Calculated properties

RPBE//r²SCAN+rVV10 predicts that the reaction Br(g) → Br(surface) on initially unpassivated ZrN(100) with bromine adsorbed to an areal density of 9.5 atoms/nm² (0.84 nm² surface cell) (remark: not checked against measurements) has an average reaction energy from zero to this coverage of -2.70 eV.